{"formula": "otherwise hydrogen-terminated Si(110) surface", "case": "reaction SiH2CH3* → SiH* + CH4(g) (elimination from an adsorbed fragment; the group's CH3 leaves with one of its own H atoms) at two bonded surface atoms (Si-SiH2CH3 and Si-H), 1.25 nm² cell", "xc": "HSE06-D3(BJ)//r2SCAN+rVV10", "remark": "not checked against measurements", "activation barrier (from the start of the path) [eV]": 2.80, "reverse barrier (from the adsorbed products) [eV]": 1.06}
{"formula": "α-cristobalite SiO₂(101) with 4.9 F atoms per nm²", "case": "ligand transfer F* + Si(CH3)4 → CH3* + SiF(CH3)3, which hands CH3 to a top Si atom (originally bonded to 3 O and 1 F), 1.63 nm² cell", "xc": "r2SCAN+rVV10", "remark": "this method missed its lab check on barriers", "activation barrier (from the adsorbed state) [eV]": 2.52, "transition-state energy (relative to the separated reactants) [eV]": 2.17, "reverse barrier (from the adsorbed products) [eV]": 2.80, "overall barrier (largest rise from any state to a later one, desorption included) [eV]": 2.52}